Simulation summary

According to DD-RSH-CAM, a missing O atom in monoclinic calcium titanium silicate (space group C2/c, monoclinic) (4e Wyckoff site, (x, y, z) = (0, 0.07, 0.25)) (remark: further charges may be stable) has an E_CBM - E(+/2+) of 1.58 eV. At the r²SCAN with spin–orbit coupling level, monoclinic MnCl₂·2H₂O (space group C2/m, monoclinic) shows a MCA constant of 0.13 MJ/m³ and an E_MAE of 0.096 meV per magnetic atom. According to HSE06 with spin–orbit coupling, free carriers (electrons) in rhombohedral MgSb₂Te₄ (space group R-3m, rhombohedral) has a maximum power factor per unit relaxation time (PF/τ) at 900 K of 99 ×10¹⁰ W/(m K² s). According to HSE06 with spin–orbit coupling, the Ga0.625Al0.375N/Al0.8125In0.1875N heterojunction, (0001) orientation, at the in-plane lattice constant of Al0.8125In0.1875N (remark: this method failed a lab check: barrier for holes) has a hole barrier from Ga0.625Al0.375N into Al0.8125In0.1875N of 0.145 eV. According to r²SCAN with spin–orbit coupling, Ca2Ni16Zn (space group R3m) has a MCA constant of 0.59 MJ/m³, an E_MAE of 0.054 meV per magnetic atom, a magnetic anisotropy field H_K of 3.3 T, a κ (magnetic hardness) of 1.93 and an upper bound on (BH)_max of 39 kJ/m³. At the r²SCAN with spin–orbit coupling level, HfVGa (space group Imma) shows a MCA constant of 0.99 MJ/m³ and an E_MAE of 0.31 meV per magnetic atom. According to HSE06 with spin–orbit coupling, p-type carriers in orthorhombic lithium aluminum selenide (space group Pna2₁, orthorhombic) has a maximum power factor per unit relaxation time (PF/τ) at 900 K of 21 ×10¹⁰ W/(m K² s). According to r²SCAN, tetragonal MgMnIr₂ intermetallic (space group P4/mmm, tetragonal) has an asymmetry parameter η of the Ir EFG tensor of 0.55, a magnitude of the Ir quadrupole coupling constant of 113 MHz and a maximum iridium nuclear quadrupole resonance (NQR) frequency of 59.5 MHz. According to r²SCAN+rVV10, triclinic C₆H₈Br₂HgN₂ (space group P-1, triclinic) has an electric field gradient V_zz at Hg of -34.1 ×10²¹ V/m², an asymmetry parameter η of the Hg EFG tensor of 0.42, a magnitude of the Hg quadrupole coupling constant of 319 MHz and a maximum mercury nuclear quadrupole resonance (NQR) frequency of 164 MHz. At the r²SCAN level, CaPt4Au (space group F-43m) shows an electric field gradient V_zz at Pt of -16.6 ×10²¹ V/m², an asymmetry parameter η of the Pt EFG tensor of 0.00 and an electric field gradient V_zz at Au of 0.00 ×10²¹ V/m². According to r²SCAN+rVV10, the 197Au nuclear gamma resonance (NGR) spectrum of orthorhombic CsYAuTe₃ (cesium yttrium gold telluride) (space group Cmcm, orthorhombic) has a QS(Au) of -1.05 mm/s, an electric field gradient V_zz at Au of -9.00 ×10²¹ V/m² and an asymmetry parameter η of the Au EFG tensor of 0.78. According to r²SCAN, the 197Au Mössbauer spectrum of LaAu2Ga2 (space group I4/mmm) has a QS(Au) of -0.09 mm/s. According to r²SCAN+U shifted to the HSE06 gap, monoclinic RaMnOsO₆ (radium manganese osmium oxide) (space group C2, monoclinic) has an α_dir(589 nm) of 7.2 per μm. At the r²SCAN level, monoclinic LiMo₂O₄ (lithium molybdenum oxide) (space group C2/c, monoclinic) shows a θ_CW of -715 K. At the r²SCAN with spin–orbit coupling level, orthorhombic FeIr₂ intermetallic (space group Cmcm, orthorhombic) shows an orbital moment of Fe with magnetisation in the [0 −0.22 1] direction of 0.095 μB and an orbital moment of Fe with magnetisation in the [0 0.45 1] direction of 0.100 μB. At the r²SCAN with spin–orbit coupling level, monoclinic Mn₂Pd₃Pt₄ intermetallic (space group C2/m, monoclinic) shows an orbital moment of Mn with magnetisation in the [−0.03 0 1] direction of 0.030 μB and a Mn orbital moment for magnetization along the b axis of 0.033 μB. According to r²SCAN, the 193Ir nuclear gamma resonance (NGR) spectrum of monoclinic Sr₂Ir₂Ga intermetallic (space group C2/c, monoclinic) has a QS(Ir) of -3.95 mm/s, an electric field gradient V_zz at Ir of -25.0 ×10²¹ V/m² and an asymmetry parameter η of the Ir EFG tensor of 0.39. According to r²SCAN+rVV10, a WO₃(001)/NiSi₃P₄(100) junction has an interface separation energy of 0.58 J/m². At the r²SCAN level, hexagonal CuAuSb₃ (copper gold antimonide) (space group P-6c2, hexagonal) shows a magnitude of the Au quadrupole coupling constant of 184 MHz and a maximum gold nuclear quadrupole resonance (NQR) frequency of 92.0 MHz. At the r²SCAN level, tetragonal YMn₄Si₂ (yttrium manganese silicide) (space group P4₂/mnm, tetragonal) shows a θ_CW of -1360 K. According to HSE, monoclinic K₂LiF₄ (potassium lithium fluoride) (space group C2/m, monoclinic) has a calculated band gap of 0.11 eV. At the r²SCAN with HSE06 band edges level, a Pb dopant on a Bi site in monoclinic Bi₁₄O₁₆(SeO₄)₅ (space group C2, monoclinic) (4c position, (x, y, z) = (0.24, 0, 0.82), μ_i fixed by equilibrium with the crystal's decomposition products) (remark: further charges may be stable) shows a formation energy ΔE_f with the Fermi level at the center of the bandgap of 0.36 eV. At the r²SCAN+rVV10 level, rhombohedral Rb₃Tl₃HgCl₈ (rubidium thallium mercury chloride) (space group R-3m, rhombohedral) shows an electric field gradient V_zz at Hg of -0.76 ×10²¹ V/m², an asymmetry parameter η of the Hg EFG tensor of 0.00, a magnitude of the Hg quadrupole coupling constant of 7.16 MHz and a maximum mercury nuclear quadrupole resonance (NQR) frequency of 3.58 MHz. At the r²SCAN with HSE06 band edges level, a Cr dopant on a Zn site in wurtzite zinc oxide (space group P6₃mc, hexagonal) (at the defect's most favorable μ limit) (remark: further charges may be stable) shows a formation energy in the +2 charge state with the Fermi level at the valence band maximum of -2.51 eV and a formation energy in the +1 charge state with the Fermi level at the valence band maximum of -0.73 eV. At the r²SCAN level, V2CrGa (space group P4/mmm) (remark: The state that began with all its spins parallel has lost its moments, and lies 36 meV per spin above this order in r2SCAN, which is far less than parallel spins do in the model. So its spins don't follow the model, and none of these values can be relied on) shows a θ_CW of -409 K. At the r²SCAN with HSE06 band edges level, a Cl dopant on an O site in monoclinic barium orthogermanate (space group P2₁/c, monoclinic) (crystallographic site 4e at (0.3, 0.51, 0.07), synthesis conditions most favoring the defect) shows a formation energy ΔE_f with the Fermi level at the center of the bandgap of 1.68 eV. According to r²SCAN, SrCa2Al2 (space group C2/m) has a formation energy from the elements of -0.16 eV/atom. According to r²SCAN with spin–orbit coupling, monoclinic YAgMgTe₃ (yttrium silver magnesium telluride) (space group P2₁/m, monoclinic) (remark: The undoped crystal's own electrons and holes change the coefficient by 10 μV/K or more up to 10¹⁸ per cm³ at 600 K and up to 10¹⁹ at 900 K, and the second set's often at heavier doping and lower temperature too. Those values, of which some even have their sign reversed, hang on the gap, and on giving electrons and holes the same relaxation time. r2SCAN usually makes a gap too narrow. HSE06 gives these bands a gap of 0.89 eV) has a thermopower of the undoped material at 300 K assuming DOS-proportional scattering of -177 uV/K. At the r²SCAN+rVV10 level, I41md NbAs(001) on I-42d CuBSe2(110) (remark: this method failed a lab check: work of separation) shows an interface separation energy of 0.53 J/m². According to r²SCAN, monoclinic CuAuSe₄ (copper gold selenide) (space group P2₁/m, monoclinic) has a magnitude of the Au quadrupole coupling constant of 306 MHz and a maximum gold nuclear quadrupole resonance (NQR) frequency of 153 MHz. According to r²SCAN+rVV10, triclinic AuSnPSe₃ (space group P-1, triclinic) has an electric field gradient V_zz at Au of -33.0 ×10²¹ V/m², an asymmetry parameter η of the Au EFG tensor of 0.21, a magnitude of the Au quadrupole coupling constant of 436 MHz and a maximum gold nuclear quadrupole resonance (NQR) frequency of 220 MHz. According to HSE, free carriers (electrons) in hexagonal PrZn₃P₃ (praseodymium zinc phosphide) (space group P6₃/mmc, hexagonal) has a Seebeck coefficient (1e+19 cm⁻³ doping, 900 K) of -277 uV/K, a Seebeck coefficient (1e+20 cm⁻³ doping, 900 K) of -272 uV/K and a Seebeck coefficient (1e+21 cm⁻³ doping, 900 K) of -103 uV/K.